First-principles data

Crystal, Symmetry, System, Theory, Remark, Specific surface energy [J/m²]
Ti3V2Si3(11-22) surface, P63/mcm, -, r²SCAN, -, 2.4
V3WRe5Al, I4/mmm, (103) surface, r²SCAN, -, 3.6
CuBe4AlO6(10-11) surface, P63/mmc, -, r2SCAN+U, may be polar, 1.7
Ta2Co3Rh3(100) surface, Im-3m, -, r²SCAN, -, 2.7
Ta4CN3, P-6m2, (10-10) surface, r²SCAN, -, 3.0
CaZr3C2N2(01-15) surface, R-3m, -, r²SCAN, -, 1.7
Ta2Si, I4/mcm, (310) surface, r²SCAN, -, 3.1
Nb6As5S4(0001) surface, P-62m, -, r²SCAN, -, 0.3
Ac3SnS2(010) surface, Pmma, -, r²SCAN, -, 0.5
Ge2Ta2O9, C2/c, (111) surface, r²SCAN, -, 1.0
Ga3Si4S3(0001) surface, P3m1, -, r2SCAN+rVV10, -, 0.1
CdZn4Te5(11-20) surface, P3m1, -, r2SCAN+rVV10, -, 0.4